α-cristobalite SiO2(101) surface with 4.9 single silanol groups per nm², band of the antisymmetric Si-C stretch of CH3 bonded to Si (mixed with the skeletal bend at Si bonded to two C, Cl and O; rock of CH3 bonded to Si; one mode per cell) at the reacting site after the step O-H* + SiMe3Cl → O-SiMe2Cl* + CH4, simulation cell of 1.6 nm² by rev-vdW-DF2 (remark: the product may have lower forms) -> average length of the stretching bonds 1.852 Å
H/Si(001)-(2×1) (fully covered apart from the reacting sites), band of the antisymmetric Ge-H stretch of GeH3 bonded to Ge (4 modes per cell) at the reacting site after the step Ge2H6(g) → GeH3* + GeH3* (at the two atoms of one dimer (bare Ge and bare Ge)), simulation cell of 2.4 nm² by r²SCAN+rVV10 (remark: the product may have lower forms) -> average length of the stretching bonds 1.529 Å, Cartesian interatomic force constant along the bond 15.7 eV/Å²